Calculated properties

r2SCAN+SOC predicts that rhombohedral cesium hexafluoroaurate(V) (CsAuF₆) [#166] (under biaxial strain of -1% in the (0001) plane) has an average volume per atom of 18.3 A^3/atom.
DFT-PBEsol predicts that Mn3Si4 [I4/mmm] has an average volume per atom of 10.8 A^3/atom.
optB88-vdW gives tetragonal Al₂Co₃Ta [#123] an average volume per atom of 12.4 A^3/atom.
DFT-r2SCAN gives orthorhombic NiTiZrSi₃ [#38] an average volume per atom of 15.1 A^3/atom.